First-principles data

a-HfO2 with an OH site density of 6.7 sites/nm², HfCl4 adsorbed on a full inhibitor layer of phenylphosphonic acid (bound by PhPO3H2 + OH* → PC6H5O3* + H* + H2O; 3.3 per nm²), 1.19 nm² periodic slab model
functional: optB88-vdW//r2SCAN+rVV10
remark: not checked against measurements; includes a rearrangement of the surface; it binds more strongly between the inhibitors; one patch of a glass that a learned potential made
adsorption energy for molecular (undissociated) adsorption, negative if favourable: -1.17 eV